Calculated properties

Formula & Symmetry & Theory & Calculated band-gap energy [eV] \\
\hline
tetragonal Hf$_2$ZrWO$_8$ & P$\bar{4}$m2, tetragonal & GGA-PBEsol & 0.00 \\